DFT results

LAK on r²SCAN geometries predicts that an O atom (bonded to 1 Ga and 3 Zn at 1.91 to 2.07 Å) in amorphous 1:3:6 indium-gallium-zinc oxide (defect-free, quenched sample 2) (remark: such values missed their lab check; a learned potential made the glass) has a C_Q(¹⁷O) of -2.42 MHz.

HSE06 on r²SCAN geometries predicts that an O atom (bonded to 1 In, 1 Ga and 1 Zn; 3.30 Å from the defect) at an O vacancy holding one H (charge +1; as H on metal; the missing O was bonded to 3 In; nearest metals In at 2.0 Å, In at 2.3 Å, In at 2.5 Å, Zn at 3.6 Å and In at 3.7 Å) in amorphous 3:1:2 indium-gallium-zinc oxide (remark: such values missed their lab check; a learned potential made the glass) has a C_Q(¹⁷O) of 4.85 MHz.

LAK on r²SCAN geometries predicts that an O atom (bonded to 2 Ga and 1 Zn at 1.82 to 1.92 Å) in amorphous 1:1:2 indium-gallium-zinc oxide (defect-free, quenched sample 2) (remark: such values missed their lab check; a learned potential made the glass) has a C_Q(¹⁷O) of 4.94 MHz.

HSE06 on r²SCAN geometries gives an O atom (bonded to 3 Ga; 2.60 Å from the defect) at interstitial H (charge -1; as a hydroxyl; nearest metals Ga at 2.5 Å, Ga at 2.6 Å, Zn at 2.6 Å, Ga at 2.8 Å and Zn at 2.9 Å) in amorphous InGaZnO4 (cooled at 270 K/ps) (remark: such values missed their lab check; a learned potential made the glass; it may ionize in a larger cell; metals trap two of the electrons, and in HSE06 such forms are almost never as stable as charge +1) a C_Q(¹⁷O) of 4.94 MHz.

HSE06 on r²SCAN geometries predicts that an O atom (bonded to 3 Ga; 2.55 Å from the defect) at an O vacancy holding one H (charge -1; as H on metal; the missing O was bonded to 3 Ga; nearest metals Ga at 1.6 Å, Ga at 1.6 Å, Ga at 2.1 Å, Ga at 3.3 Å and Ga at 3.4 Å) in amorphous Ga2O3 (remark: such values missed their lab check; a learned potential made the glass; metals trap two of the electrons, and in HSE06 such forms are almost never as stable as charge +1; the sign means little, as η is near 1) has a C_Q(¹⁷O) of -5.35 MHz.

HSE06 on r²SCAN geometries gives an O atom (bonded to 2 In and 1 Ga; 3.65 Å from the defect) at an O vacancy holding one H (charge +1; as H on metal; the missing O was bonded to 3 In and 1 Ga; nearest metals Ga at 1.7 Å, In at 2.2 Å, In at 2.5 Å, Ga at 3.3 Å and In at 3.4 Å) in amorphous oxide of In and Ga in the atomic ratio 3:1 (remark: such values missed their lab check; a learned potential made the glass) a C_Q(¹⁷O) of 4.79 MHz.

r²SCAN predicts that an O atom (bonded to 2 In, 1 Ga and 1 Zn; 3.37 Å from the defect) at interstitial H (charge -1; as H on metal; nearest metals In at 2.0 Å, In at 2.1 Å, In at 2.3 Å, Zn at 2.8 Å and Ga at 3.4 Å) in amorphous 5:1:3 indium-gallium-zinc oxide (remark: such values missed their lab check; a learned potential made the glass; usually not the lowest form at this charge) has a C_Q(¹⁷O) of 3.04 MHz and a quadrupole asymmetry parameter η of 0.44.

r²SCAN predicts that an O atom (bonded to 2 In, 1 Ga and 1 Zn at 1.89 to 2.28 Å) in amorphous 1:1:4 indium-gallium-zinc oxide (defect-free, quenched sample 3) (remark: such values missed their lab check; a learned potential made the glass; the sign means little, as η is near 1) has a C_Q(¹⁷O) of -2.18 MHz and a quadrupole asymmetry parameter η of 0.91.

LAK on r²SCAN geometries gives an O atom (bonded to 3 In; 3.07 Å from the defect) at an O vacancy (charge 0; the missing O was bonded to 2 In, 1 Ga and 1 Zn; nearest metals Zn at 1.7 Å, Ga at 1.7 Å, In at 2.6 Å, In at 3.0 Å and In at 3.7 Å) in amorphous 3:2:1 indium-gallium-zinc oxide (remark: such values missed their lab check; a learned potential made the glass) a C_Q(¹⁷O) of 4.68 MHz.

r²SCAN gives an O atom (bonded to 1 In, 1 Ga and 2 Zn; 3.17 Å from the defect) at an O vacancy holding one H (charge +1; as H on metal; the missing O was bonded to 1 In and 2 Ga; nearest metals In at 1.9 Å, Ga at 2.4 Å, Ga at 2.7 Å, Zn at 3.2 Å and Zn at 3.3 Å) in amorphous 2:1:1 indium-gallium-zinc oxide (remark: such values missed their lab check; a learned potential made the glass) a C_Q(¹⁷O) of 2.91 MHz and a quadrupole asymmetry parameter η of 0.34.

r²SCAN gives an O atom (bonded to 1 In, 2 Ga and 1 Zn at 1.94 to 2.09 Å) in amorphous 1:3:2 indium-gallium-zinc oxide (defect-free, quenched sample 7) (remark: such values missed their lab check; a learned potential made the glass) a C_Q(¹⁷O) of 1.69 MHz and a quadrupole asymmetry parameter η of 0.21.

HSE06 on r²SCAN geometries gives an O atom (bonded to 3 In; 3.08 Å from the defect) at an O vacancy (charge 0; the missing O was bonded to 3 In; nearest metals In at 1.8 Å, In at 1.8 Å, In at 3.0 Å, In at 3.2 Å and In at 3.5 Å) in amorphous 10:1:1 indium-gallium-zinc oxide (remark: such values missed their lab check; a learned potential made the glass) a C_Q(¹⁷O) of 5.38 MHz.

HSE06 on r²SCAN geometries gives an O atom (bonded to 4 In at 2.15 to 2.55 Å) in amorphous 3:1:1 indium-gallium-zinc oxide (defect-free, quenched sample 1) (remark: such values missed their lab check; a learned potential made the glass) a C_Q(¹⁷O) of 2.68 MHz.

r²SCAN predicts that an O atom (bonded to 1 Ga and 2 Zn; 3.08 Å from the defect) at an O vacancy holding one H (charge +1; as H on metal; the missing O was bonded to 4 Zn; nearest metals Zn at 1.8 Å, Zn at 2.0 Å, Zn at 2.5 Å, Zn at 3.0 Å and Ga at 3.0 Å) in amorphous Ga-Zn oxide (Ga:Zn = 1:2) (remark: such values missed their lab check; a learned potential made the glass) has a C_Q(¹⁷O) of 4.92 MHz and a quadrupole asymmetry parameter η of 0.83.

LAK on r²SCAN geometries predicts that an O atom (bonded to 2 In and 1 Ga; 3.27 Å from the defect) at an O vacancy holding two H (charge 0; as two H on metals; the missing O was bonded to 4 In; nearest metals In at 2.1 Å, In at 2.2 Å, In at 2.6 Å, In at 2.6 Å and In at 3.3 Å) in amorphous 4:2:3 indium-gallium-zinc oxide (remark: such values missed their lab check; a learned potential made the glass) has a C_Q(¹⁷O) of 3.70 MHz.

LAK on r²SCAN geometries gives an O atom (bonded to 2 In and 2 Ga; 3.81 Å from the defect) at an O vacancy holding one H (charge -1; as H on metal; the missing O was bonded to 2 In and 1 Ga; nearest metals Ga at 1.8 Å, In at 2.2 Å, In at 2.2 Å, Ga at 3.4 Å and In at 3.5 Å) in amorphous In-Ga-Zn oxide (In:Ga:Zn = 2:3:1) (remark: such values missed their lab check; a learned potential made the glass; it may ionize in a larger cell; metals trap two of the electrons, and in HSE06 such forms are almost never as stable as charge +1; includes a lasting rearrangement of the glass; the sign means little, as η is near 1) a C_Q(¹⁷O) of 2.25 MHz.